Calculated properties

| crystal | symmetry | system | method | remark | result |
|---|---|---|---|---|---|
| IrSF | - | Pb substituting for Ir in a sheet, 1 in 12 | hybrid DFT (HSE06) | doubtful | IP 5.91 eV |
| Pd<sub>3</sub>S | Cmcm, #63 | Sb<sub>Pd</sub> defect (10-fold site), 8.33% Sb | PBEsol+DMFT | - | largest lasting magnetic moment of any d shell in the paramagnetic regime 0.039 Bohr magnetons; maximum equal-time d-shell moment 0.741 Bohr magnetons |
| CaScCu<sub>2</sub>Ga<sub>2</sub> | P-3m1, #164 | (11-20) facet, 8.6 Å film | TASK | - | near-Fermi-level density of states (DOS, window half-width ≈ 0.2 eV) 0.559 states/eV per atom |
| Cr<sub>2</sub>AlB<sub>2</sub> MAB phase | - | (100) facet, 5.8 Å film | DFT (PBEsol) | - | near-Fermi-level density of states (DOS, window half-width ≈ 0.2 eV) 0.529 states/eV per atom; spin polarization near the Fermi level 50.70 %; maximum site-projected spin moment 1.817 Bohr magnetons |